HSE06 on r2SCAN geometries gives a Ga atom (bonded to 5 O at 1.83 to 2.06 Å) in amorphous InGaZnO4 (defect-free, quenched sample 3) (remark: such values missed their lab check; a learned potential made the glass) a quadrupole coupling C_Q of ⁷¹Ga of -22.1 MHz.